manganese hexafluorozirconate (MnZrF₆) (space group R-3, rhombohedral) | r2SCAN+U | electrons per atom (filled shells, Mn 3d) 5.1 | band centre from the valence band top (filled shells, Mn 3d) -1.36 eV | electrons per atom (filled shells, Zr 4d) 1.5 | band centre from the valence band top (filled shells, Zr 4d) -5.15 eV | electrons per atom (filled shells, F 2p) 5.6 | band centre from the valence band top (filled shells, F 2p) -4.17 eV
LaSiO₃F (space group P-62c, hexagonal) | r²SCAN | electrons per atom (filled shells, La 5d) 1.0 | band centre from the valence band top (filled shells, La 5d) -3.13 eV | electrons per atom (filled shells, La 4f) 0.2 | band centre from the valence band top (filled shells, La 4f) -2.22 eV | electrons per atom (filled shells, Si 3p) 0.9 | band centre from the valence band top (filled shells, Si 3p) -4.18 eV
Bi₂Sn₃AgCa₃ (space group P-62m, hexagonal) | r2SCAN+rVV10 | electrons per atom (filled shells, Bi 6s) 1.8 | band centre from the Fermi level (filled shells, Bi 6s) -11.20 eV | electrons per atom (filled shells, Bi 6p) 4.1 | band centre from the Fermi level (filled shells, Bi 6p) -2.69 eV
CrCeSr₂O₆ (space group P2₁/c, monoclinic) | r2SCAN+U | electrons per atom (filled shells, Ce 5d) 1.6 | band centre from the valence band top (filled shells, Ce 5d) -3.18 eV | electrons per atom (filled shells, Ce 4f) 0.9 | band centre from the valence band top (filled shells, Ce 4f) -1.79 eV | electrons per atom (filled shells, Cr 3d) 3.9 | band centre from the valence band top (filled shells, Cr 3d) -3.00 eV
Ra2SnO4 (space group I4/mmm) | r²SCAN | electrons per atom (filled shells, Sn 5s) 0.7 | band centre from the valence band top (filled shells, Sn 5s) -6.09 eV | electrons per atom (filled shells, Sn 5p) 0.9 | band centre from the valence band top (filled shells, Sn 5p) -3.45 eV | electrons per atom (filled shells, O 2p) 5.3 | band centre from the valence band top (filled shells, O 2p) -1.38 eV
In₂Co₂₁B₆ (space group Fm-3m, cubic) | r²SCAN | electrons per atom (filled shells, Co 3d) 7.8 | band centre from the Fermi level (filled shells, Co 3d) -2.52 eV | electrons per atom (filled shells, In 5s) 1.2 | band centre from the Fermi level (filled shells, In 5s) -7.08 eV | electrons per atom (filled shells, In 5p) 2.6 | band centre from the Fermi level (filled shells, In 5p) -3.92 eV
La7Pt5 (space group C2/m) | r²SCAN | electrons per atom (filled shells, La 5d) 2.0 | band centre from the Fermi level (filled shells, La 5d) -2.44 eV | electrons per atom (filled shells, La 4f) 0.2 | band centre from the Fermi level (filled shells, La 4f) -2.57 eV | electrons per atom (filled shells, Pt 5d) 8.9 | band centre from the Fermi level (filled shells, Pt 5d) -3.70 eV
Ge₃AsTe₄ (space group Imm2, orthorhombic) | r2SCAN+rVV10 | electrons per atom (filled shells, As 4p) 3.2 | band centre from the Fermi level (filled shells, As 4p) -3.65 eV | electrons per atom (filled shells, Te 5s) 1.8 | band centre from the Fermi level (filled shells, Te 5s) -11.84 eV | electrons per atom (filled shells, Te 5p) 4.0 | band centre from the Fermi level (filled shells, Te 5p) -3.60 eV